According to PBEsol, neutral Zn_V in VZn₃ [#221] (32-atom cell) has a density of states within about 0.4 eV of the Fermi energy of 0.498 states/eV per atom.